Pb₇C₂ (#2) by DFT-r2SCAN => density 10.22 g/cm³, energy above competing phases 41 meV/atom, cohesive energy 3.84 eV/atom, states at Fermi level 0.44 per eV per atom
Mg₃NbO₄ (#217) by DFT-r2SCAN => density 4.85 g/cm³, cohesive energy 5.50 eV/atom
Cr₂CoP₃ (#62) by DFT-r2SCAN => density 5.65 g/cm³, energy above competing phases 51 meV/atom, cohesive energy 4.15 eV/atom, states at Fermi level 0.46 per eV per atom
Nb₃MnC (#129) by DFT-r2SCAN => density 7.83 g/cm³, energy above competing phases 142 meV/atom, cohesive energy 6.25 eV/atom, states at Fermi level 0.68 per eV per atom
NiIn₄C₂ (#147), no spin by DFT-r2SCAN => density 6.73 g/cm³, cohesive energy 4.26 eV/atom, states at Fermi level 0.294 per eV per atom
ZnMn3S4 (Pmn21) by DFT-r2SCAN => density 3.54 g/cm³, energy above competing phases 14 meV/atom, cohesive energy 3.94 eV/atom
Mo₅P₃ (#38) by r2SCAN+rVV10 => density 8.09 g/cm³, energy above competing phases 93 meV/atom, cohesive energy 5.54 eV/atom, states at Fermi level 0.58 per eV per atom
Cs₂₀P₆SI₁₄ (#147) by DFT-r2SCAN => density 3.64 g/cm³, energy above competing phases 59 meV/atom, cohesive energy 2.73 eV/atom